DFT results

| Compound | Symmetry | System | Theory | Remark | Solution enthalpy referenced to the pure solute element [eV] |
|---|---|---|---|---|---|
| orthorhombic TiSi | Cmcm, orthorhombic | isolated Mg solute atom | DFT (r2SCAN) | it replaces Ti; with a chemical potential of -1.52 eV for the replaced atom | 0.74 |